First-principles data

| Crystal | Space group | Case | Method | Remark | Result |
|---|---|---|---|---|---|
| cubic In$_{2}$O$_{3}$ | - | tin–vacancy complex (SnIn–VO), at the In site with 6 O neighbors (average distance 2.19 Å), spin moment 0 μB in the +3 charge state and 1 μB in the +2 charge state | DD-r2SCAN | one charge is never the lowest (negative U); the pair isn't bound at some charges; such values missed their lab check | reorganization energy in charge state +3, from the optimized geometry of charge state +2 0.76 eV; S$_{HR}$ in charge state +3, from the geometry of charge state +2 23; ħΩ (charge +3, +3/+2 configuration coordinate) 27 meV; ħΩ (charge +2, +3/+2 configuration coordinate) 22 meV |
| α-Al$_{2}$O$_{3}$ | - | lanthanum–vacancy complex (LaAl–VO), N↑ − N↓ equivalent to 1 μB at q = +3 and 0 μB at q = +2 | DD-r2SCAN | such values missed their lab check | reorganization energy in charge state +3, from the optimized geometry of charge state +2 1.59 eV; S$_{HR}$ in charge state +3, from the geometry of charge state +2 24; ħΩ (charge +3, +3/+2 configuration coordinate) 58 meV; reorganization energy in charge state +2, from the optimized geometry of charge state +3 1.74 eV; S$_{HR}$ in charge state +2, from the geometry of charge state +3 25; ħΩ (charge +2, +3/+2 configuration coordinate) 64 meV |
| HfZrO$_{4}$ | Pc | vacancy–hydrogen complex (Va$_{\mathrm{O}}$–H$_{\mathrm{i}}$), O site, 2 Hf + 2 Zr neighbours at a mean 2.19 Å, net moment 1 μB at charge 0 and 0 μB at charge -1, metastable form at charge 0 | r²SCAN | one charge is never the lowest (negative U); such values missed their lab check | reorganization energy in charge state 0, from the optimized geometry of charge state -1 0.98 eV; reorganization energy in charge state -1, from the optimized geometry of charge state 0 0.78 eV |
| hexagonal La$_{2}$O$_{3}$ | - | cobalt dopant on a lanthanum site (CoLa), N↑ − N↓ equivalent to 5 μB at q = +1 and 4 μB at q = 0 | HSE | such values missed their lab check | reorganization energy in charge state +1, from the optimized geometry of charge state 0 1.06 eV; S$_{HR}$ in charge state +1, from the geometry of charge state 0 28; ħΩ (charge +1, +1/0 configuration coordinate) 32 meV; reorganization energy in charge state 0, from the optimized geometry of charge state +1 1.11 eV; S$_{HR}$ in charge state 0, from the geometry of charge state +1 31; ħΩ (charge 0, +1/0 configuration coordinate) 31 meV |
| 3C-SiC | F-43m | W on Si's site, net spin 1 μB at charge +1 and 2 μB at charge 0 | HISS | such values missed their lab check | reorganization energy in charge state +1, from the optimized geometry of charge state 0 0.35 eV; S$_{HR}$ in charge state +1, from the geometry of charge state 0 4.1; ħΩ (charge +1, +1/0 configuration coordinate) 80 meV; reorganization energy in charge state 0, from the optimized geometry of charge state +1 0.35 eV; S$_{HR}$ in charge state 0, from the geometry of charge state +1 4.1; ħΩ (charge 0, +1/0 configuration coordinate) 78 meV |
| Si | - | zinc–carbon complex (Zn$_{\mathrm{Si}}$–C$_{\mathrm{i}}$), overall spin moment 1 μB when the defect charge is -1, 0 μB when it is -2, metastable arrangement when it is -1 | HSE | the same atoms are lower as another defect; such values missed their lab check | reorganization energy in charge state -1, from the optimized geometry of charge state -2 0.10 eV; S$_{HR}$ in charge state -1, from the geometry of charge state -2 3.2; ħΩ (charge -1, -1/-2 configuration coordinate) 31 meV; reorganization energy in charge state -2, from the optimized geometry of charge state -1 0.10 eV; S$_{HR}$ in charge state -2, from the geometry of charge state -1 3.2; ħΩ (charge -2, -1/-2 configuration coordinate) 31 meV |
| rutile GeO$_{2}$ | P4$_{2}$/mnm | aluminum dopant on a germanium site (AlGe), N↑ − N↓ equivalent to 1 μB at q = 0 and 0 μB at q = -1 | HSE | from an extrapolated curve; such values missed their lab check | reorganization energy in charge state 0, from the optimized geometry of charge state -1 0.84 eV; S$_{HR}$ in charge state 0, from the geometry of charge state -1 18 |
| wurtzite BeO | - | vacant oxygen site (VO), overall spin moment 1 μB when the defect charge is -3, 0 μB when it is -4, metastable arrangement when it is -3 | DD-r2SCAN | one charge is never the lowest (negative U); the same atoms are lower as another defect; an unsure charge correction; such values missed their lab check | reorganization energy in charge state -3, from the optimized geometry of charge state -4 1.96 eV; reorganization energy in charge state -4, from the optimized geometry of charge state -3 1.45 eV |